Calculated properties

Within HSEsol, ordered Sn$_{0.125}$Ge$_{0.75}$Si$_{0.125}$ in I$\bar{4}$2m is found to have a theoretical smallest direct gap of 0.73 eV, a theoretical E$_{g}$ (with SOC) of 0.42 eV, a crystallographic density D$_{x}$ of 5.20 g cm⁻³ and an energy above the convex hull of competing phases of 28 meV atom⁻¹.
Ba$_{2}$WRe$_{2}$O$_{12}$ in C2/c was studied in GGA-PBEsol, where its ΔH$_{f}$ equals -2.27 eV per atom.
the orthorhombic Mg1 Rb2 Se2 Si1 Te2 (101) surface in P21212 was studied in HSE06, as a correction to r²SCAN+rVV10, where its HSE06 ionization potential equals 4.29 eV and its electron affinity (EA) from the HSE06 hybrid functional equals 1.58 eV.
Within HSE06 hybrid DFT, LaP3N6 in Pa-3 is found to have a theoretical VBM–CBM gap of 4.77 eV.
Within r2SCAN meta-GGA, KNa$_{11}$Rh$_{6}$F$_{36}$ in R3 is found to have a bulk modulus K of 34 GPa.
The (001) surface plane of SrCu$_{6}$In$_{6}$ in Immm was studied in r2SCAN meta-GGA, where its surface energy γ equals 0.85 J m-2.
Within r2SCAN meta-GGA, Ni$_{5}$Si$_{3}$ in Pmmn is found to have a magnetic moment per atom of 0.00 μB per atom.
Within r2SCAN meta-GGA, the (120) surface plane of ReIr$_{4}$ in I4/m is found to have a surface energy γ of 3.18 J m-2.
Within HSE06 hybrid DFT, La$_{2}$PdO$_{4}$ in I4$_{1}$/acd (elements: metals) is found to have a formation energy E$_{f}$ of the most favorable swap defect between two different elements of 1.13 eV.
Bi4W2TeO15 in C2/c was studied in r²SCAN+U, where its first-step weight loss due to O$_{2}$ release equals 0.5 %.
Within r2SCAN meta-GGA, TiNiSi-type TiPtGe is found to have a magnetic moment per atom of 0.00 μB per atom.
Within r²SCAN+U (on a learned potential's structures, which DFT didn't relax again where its forces were small, with any size correction from that potential's own relaxations), scheelite-type YVO$_{4}$ (ion: O, by: vacancy, directions: 3) is found to have a 3D O vacancy migration barrier of 1.16 eV.
Within HSE06 hybrid DFT, Lu$_{4}$In$_{2}$Se$_{7}$ in P2$_{1}$/m is found to have a theoretical smallest direct gap of 1.20 eV.
The (101) surface plane of Y$_{3}$NiSn$_{2}$ in Pnma was studied in r2SCAN meta-GGA, where its ΔE$_{ads}$ of undissociated CH$_{4}$ at the r²SCAN level equals -0.22 eV.
Within r2SCAN meta-GGA, the (021) surface plane of Tb$_{3}$Pd$_{3}$Ga$_{8}$ in Imm2 is found to have a surface energy γ of 1.19 J m-2.
Within r2SCAN meta-GGA, the (112) surface plane of Nb$_{5}$Ge$_{3}$B in I4/mcm is found to have a surface energy γ of 1.49 J m-2.
ordered InTe$_{0.5}$Se$_{0.5}$ in R3m (elements: metals) was studied in r2SCAN meta-GGA, where its formation energy E$_{f}$ of the most favorable swap defect between two different elements equals 1.68 eV.
Within r2SCAN meta-GGA, BiBO3 in Cc is found to have a theoretical smallest direct gap of 4.10 eV.
Within r²SCAN+rVV10, NiCoCrNbO$_{6}$ in R$\bar{3}$ is found to have a crystallographic density D$_{x}$ of 5.81 g cm⁻³, an energy above the convex hull of competing phases of 41 meV atom⁻¹ and a cohesive energy E$_{c}$ of 5.88 eV per atom.
Interstitial He in Ba2Zr7O16 in P-31c was studied in r2SCAN meta-GGA, where its change in total magnetization of the cell upon insertion of one He atom equals 0.00 μ_B.
Within BEEF-vdW, on RPBE's structures, the (211) surface plane of Ni$_{30}$OsSi$_{9}$ in I4/m is found to have an adsorption energy ΔE_N calculated with the BEEF-vdW functional of -0.56 eV, an adsorption energy ΔE_O calculated with the BEEF-vdW functional of -0.26 eV and an E$_{ads}$(N) − E$_{ads}$(O) (BEEF-vdW) of -0.29 eV.
Within HSE06 hybrid DFT, KSnP in P6$_{3}$mc is found to have a theoretical VBM–CBM gap of 1.46 eV.
Within r2SCAN meta-GGA, AgBS2 in I-42d is found to have a ΔH$_{f}$ of -0.33 eV per atom.
Within G₀W₀@r²SCAN, Rb$_{3}$BO$_{3}$ in P2$_{1}$/c is found to have a theoretical G₀W₀ gap of 5.46 eV.
RbTiO$_{3}$ in P$\bar{1}$ was studied in HSE06 hybrid DFT, where its theoretical VBM–CBM gap equals 4.65 eV.
Y$_{2}$O$_{2}$Te in Pnma was studied in r2SCAN meta-GGA, where its crystallographic density D$_{x}$ equals 6.00 g cm⁻³ and its cohesive energy E$_{c}$ equals 6.31 eV per atom.
Within r2SCAN meta-GGA, MgSc$_{2}$O$_{4}$ in Fd$\bar{3}$m is found to have a volume per atom of 11.9 A^3/atom.
La$_{3}$Y$_{3}$IrGa$_{2}$ in P$\bar{6}$2m was studied in GGA-PBEsol, where its elastic shear modulus equals 21 GPa and its Young's modulus E equals 56 GPa.
Ru4TeSe7 in R3 (start: r²SCAN) was studied in GW (G₀W₀@r²SCAN), where its theoretical VBM–CBM gap equals 0.48 eV.
Na$_{3}$OI in Pm$\bar{3}$m was studied in r2SCAN meta-GGA, where its magnetic moment per atom equals 0.00 μB per atom.
Within r2SCAN meta-GGA, RbHfTi2N4 in P21/m is found to have a ΔH$_{f}$ of -1.51 eV per atom.
CaCo2Si2 in I4/mmm was studied in r2SCAN meta-GGA, where its rms Fermi velocity equals 5.55 10⁵ m/s, its Drude plasma frequency for E ∥ a equals 3.72 eV, its ω$_{p}$,b equals 3.72 eV and its c-axis plasma energy ħω_p equals 4.91 eV.